According to HSEsol, BiSbSe3 [Cc] has a computed minimum direct band gap of 1.113 eV.
At the SOGGA11 level, W₂CoPt₂Si₄ [P3m1] shows an atomic volume of 16 Å³/atom.
At the DFT (r2SCAN) level, CaSeO₃ [P2₁/c] (+0.75% biaxial strain parallel to (010)) shows a longest O–X distance (X = first-shell neighbor) of 1.725 Å and a perpendicular strain ε⊥ along the (010) normal of -0.325 %.
At the SevenNet-l3i5 (machine-learned potential) level, Zr₃ScS₄ [Pm3̄m] shows a ΔHf of -1.5 eV per atom.